[rev-vdW-DF2] B2H6(ads) on clean Rh(111), coverage 1.01 per nm², reacted: split into B2H5 (on Rh) and H (on Rh), 2 B-H bonds opened: shortest B-Rh bond length between adsorbate and surface = 2.15 Å